Calculated properties

Crystal, Space group, Method, Au-5d N(EF) per eV per Au atom, Sb-5s N(EF) per eV per Sb atom, Sb-5p N(EF) per eV per Sb atom
AuSb3, "Cmmm, no. 65", r²SCAN+rVV10, 0.11, 0.051, 0.47